According to WC, Hf6TiMoC6N2 [Imm2] has a near-Fermi-level density of states (DOS, window half-width ≈ 0.4 eV) of 0.303 states/eV per atom.